Computed values

compound; symmetry; system; theory; mean outward shift of the defect site's first shell of neighbours [Å]; largest shift of a host atom [Å]
magnesium chloride; P42/mnm; neutral Cl vacancy, 24-atom simulation cell, -1% equibiaxial strain parallel to (001); DFT-PBE; -0.059; 0.112
MoW3S8; Pmm2; neutral W vacancy (site 2 of 3), 24 atoms per supercell; PBE+D3(BJ); 0.000; 0.080
magnesium metavanadate; C2/m; neutral Mg-on-vanadium antisite defect, 27 atoms per supercell; DFT-r2SCAN; -0.017; 0.988
zirconium silicon sulfide; P4/nmm; neutral Zr vacancy, 24 atoms per supercell; DFT (LDA); -0.011; 0.099
Heusler AlNi2Ti; -; neutral Al vacancy, 32 atoms per supercell; DFT-PBE; -0.004; 0.039
ZnAg3; Pm-3m; neutral Zn-on-Ag antisite defect, 32 atoms per supercell; DFT-PBEsol; -0.020; 0.049
Ti4CN3; Cmmm; neutral N vacancy (site 1 of 2), 32 atoms per supercell; DFT-r2SCAN; 0.093; 0.114
TaTi3Si4; Pmmm; neutral Si vacancy (site 1 of 2), 32-atom cell; DFT-PBEsol; -0.029; 0.116
CaZn2P2; P-1; neutral Ca vacancy, under +1.5% of biaxial strain in the (10-10) plane, 30-atom cell; DFT-PBEsol; 0.005; 0.084
willemite-II silicon nitride; -; neutral Si vacancy, 28 atoms per supercell; DFT-r2SCAN; 0.131; 0.151
Ni2In3; P-3m1; neutral In vacancy (11-fold site), 30-atom cell; DFT-PBEsol; -0.088; 0.323
CsKHCl; P4mm; neutral H vacancy, 32-atom cell; DFT-r2SCAN; 0.671; 0.671
GaInNAs; R3m; neutral Ga-on-In antisite defect, 28 atoms per supercell; DFT-PBE; -0.168; 0.169
CdZn5Se5Te; Cm; neutral Te-on-Zn antisite (site 2 of 5), 36-atom cell; DFT-r2SCAN; 0.286; 0.572
zabuyelite (Li2CO3); C2/c; neutral Li vacancy, 36-atom cell; DFT-PBE; 0.161; 0.195
Zr3GeO8; I-42m; neutral Ge-on-Zr antisite defect (8-fold site), 24 atoms per supercell; DFT-PBE; -0.045; 0.091
GeSi2; P3m1; neutral Si vacancy (site 3 of 8), 36 atoms per supercell; DFT-PBEsol; -0.367; 0.400
GaBNSb; R3m; neutral B-on-Ga antisite, 28-atom cell; rev-vdW-DF2; -0.413; 0.439
AlGa2N3; Imm2; neutral Ga-on-Al antisite defect, 30 atoms per supercell; DFT-PBEsol; 0.048; 0.049
Zn7MgO8; Pm; neutral O vacancy (site 4 of 8), 32 atoms per supercell; DFT-PBE; -0.153; 0.239
MoAl5; P6322; neutral Al vacancy (site 2 of 3), 48-atom cell; DFT-r2SCAN; -0.041; 0.098
Al2Hf4CN; P-3m1; neutral Hf vacancy (next to 3 N), 32 atoms per supercell; DFT-PBEsol; 0.104; 0.104
cubic sodium selenoantimonate; I-43m; neutral Sb-on-Na antisite defect, 32 atoms per supercell; DFT-PBEsol; 0.029; 0.737
NaBeSb; P63/mmc; neutral Sb-on-Be antisite, under -1.6% of biaxial strain in the (0001) plane, 24-atom cell; DFT-PBEsol; 0.204; 0.366